Compound	Space group	Case	Functional	Remark	Result
LaPd3Si	Imma	(011) surface	r²SCAN	-	surface energy per unit area 1.02 J m-2
TaNb2B4	Immm	-	r²SCAN	-	volume per atom 10.4 Å³ per atom
BaCaSiO<sub>4</sub>(121) surface	Pnma	-	r²SCAN	perhaps lowered by a distortion	surface energy per unit area 1.02 J m-2
Ti4Os2O	Fd-3m	-	r²SCAN	-	volume per atom 13.9 Å³ per atom
Cs<sub>2</sub>YSb<sub>4</sub>O<sub>12</sub>F	R-3	-	HSEsol	-	calculated energy band gap 4.20 eV
MgBe<sub>2</sub>(PO<sub>4</sub>)<sub>2</sub>	C2/c	gap: HSE06, wavelength: 589, thickness: 500	r2SCAN with independent particles and HSE06's gap, at 589 nm	-	index of refraction at λ = 589 nm (if hν is below the direct bandgap) 1.57; birefringence Δn at 589 nm for a photon energy below the direct gap 0.017
LiCuMgSe2	P3m1	-	DD-RSH-CAM with spin-orbit coupling	-	calculated E<sub>g</sub>^dir − E<sub>g</sub> (DD-RSH-CAM) 0.00 eV
RbZn<sub>4</sub>SbTe<sub>3</sub>O<sub>16</sub>	P2/m	-	GGA-PBEsol	-	crystal density 5.43 g/cm3; energy above the lowest-energy combination of other phases 55 meV/atom